First-principles data

formula	case	functional	remark	result
pristine Ta(110)	F atom (bonded to 3 Ta of the surface; one of 2 alike) of reacted MoF6 (split into F4Mo (on Ta) and 2 × F (on Ta)), adsorbate coverage of 0.81 per nm²	r2SCAN+rVV10	other products may be lower	shortest bond length F-Ta (to the surface) 2.13 Å; longest bond length F-Ta (to the surface) 2.37 Å; height above the adsorbate-free surface's top heavy atom 1.4 Å
pristine Al(111)	surface Al atom (bonded to 9 Al, and to Cl of the adsorbate; 0.1 Å above the adsorbate-free surface's top heavy atom) beside the adsorbed product of the step BCl3 → BCl2* + Cl*, adsorbate coverage of 0.91 per nm²	r2SCAN on r2SCAN+rVV10 geometries	the product may have lower forms	Bader charge of Al (ground state) 0.44 e; Bader charge of Al (with the core hole, counting its charge) -0.84 e
the reaction Si(CH3)2(N(C(CH3)(NCH3))(CH3))* → Me-amd* + Si(CH3)2* on Co(0001)	Me-amd: N,N'-dimethylacetamidinate	optB88-vdW//rev-vdW-DF2	the same calculation in rev-vdW-DF2 missed its lab check	activation barrier from the adsorbed reactant 0.30 eV
H-passivated Si(110) with a single H on every outermost Si atom	reaction Si-H* + AlMe3 → Si-AlMe2* + CH4 (ligand exchange on a hydrogen-ended surface), cell area 1.25 nm²	HSE06-D3(BJ)//r2SCAN+rVV10	its k-points omit Γ, so the gap may be too wide	lowest unoccupied level of the slab (after the step, with any gaseous product gone, relative to vacuum) -2.89 eV